Calculated properties

crystal; case; functional; remark; nearest-neighbour O_ads–Mo_surf distance [Å]
atomic O adsorbed on Mo(321) precovered with 18.9 O per nm²; 1.11 nm² cell; rev-vdW-DF2; "the surface itself rearranges; the layer rearranges into a higher form than its reference, and a lower one may exist; an adsorbed state may be short-lived; the layer has a lower arrangement that the search missed; may include a further rebuilding of the surface"; 1.99